Calculated properties

With DFT (PBE), we obtain for the As3 Ga1 In2 (11-20) surface (P3m1) (8.4 Å film) (remark: doubtful: it includes the strain energy of another functional's geometry) an E_surf of 0.42 J/m2.
With DFT (r2SCAN), we obtain for Br3 Cl3 Cs2 Te1 (Fmm2) (remark: doubtful: it includes the strain energy of another functional's geometry) a heat of formation of -1.46 eV per atom.
With PET-OMat-S (machine-learned potential), we obtain for HfZr2N3 (P-3m1) a Hill shear modulus of 131.9 GPa, a VRH Young's modulus of 334.6 GPa, a C11 of 408.0 GPa, a C12 of 144.1 GPa, a C13 of 172.1 GPa and a C33 of 372.9 GPa.
Calculations on the (010) surface of Nb2AsP (Imm2) (3.4 Å film) with DFT (PBE) (remark: doubtful: the gap is so narrow that the bands may be crossed or inverted) yield a computed band-gap energy of 0.07 eV.